Simulation summary

Compound; System; Method; Remark; Result
a-Ga-Zn-O (cation ratio Ga:Zn = 1:5); "O atom (bonded to 1 Ga and 2 Zn; 3.41 Å from the defect) at interstitial H (charge +1; as a hydroxyl; nearest metals Zn at 2.5 Å, Zn at 2.5 Å, Zn at 2.6 Å, Zn at 2.8 Å and Zn at 2.9 Å)"; r2SCAN; "not checked against measurements; a learned potential made the glass; includes a lasting rearrangement of the glass; without the cell's charged background, about 0.2 eV higher per unit of positive charge; with the core hole its sign may differ"; "O 1s BE shift (initial state only) vs. mean O BE of the defect-free film -0.20 eV; initial-state chemical shift of the O 1s XPS binding energy from the same atom's defect-free value -0.09 eV"
a-In-Ga-O (cation ratio In:Ga = 1:5); "O atom (neighbours Ga at 1.92 Å (which has 5 O), In at 2.05 Å (6 O), In at 2.08 Å (6 O); H at 2.19 Å; 2.19 Å from the defect) at interstitial H (charge -1; as H on metal; nearest metals Ga at 1.5 Å, In at 2.3 Å, Ga at 2.3 Å, Ga at 3.5 Å and Ga at 3.5 Å)"; r2SCAN; "not checked against measurements; a learned potential made the glass; usually not the lowest form at this charge; includes a lasting rearrangement of the glass; without the cell's charged background, about 0.2 eV higher per unit of positive charge; with the core hole its sign may differ"; "O 1s BE shift (initial state only) vs. mean O BE of the defect-free film -0.39 eV; initial-state chemical shift of the O 1s XPS binding energy from the same atom's defect-free value -0.66 eV"
amorphous multicomponent oxide with In, Ga and Zn cations in a mole ratio of 4:1:1; "O atom (bonded to 3 In and 1 Zn; 3.00 Å from the defect) at an O vacancy (charge 0; the missing O was bonded to 3 In and 2 Zn; nearest metals In at 1.5 Å, In at 2.3 Å, In at 2.4 Å, Zn at 2.4 Å and Zn at 2.5 Å)"; r2SCAN; "not checked against measurements; a learned potential made the glass; with the core hole its sign may differ"; "O 1s BE shift (initial state only) vs. mean O BE of the defect-free film 0.28 eV; initial-state chemical shift of the O 1s XPS binding energy from the same atom's defect-free value 0.21 eV"
amorphous In-Ga-Zn oxide (In:Ga:Zn = 1:4:1); O atom (neighbours Ga at 1.89 Å (which has 4 O), Ga at 1.94 Å (4 O), Ga at 2.00 Å (6 O), Zn at 2.26 Å (5 O)), defect-free, quenched sample 8; r2SCAN; "not checked against measurements; a learned potential made the glass"; O 1s BE shift (initial state only) vs. mean O BE of the defect-free film 0.24 eV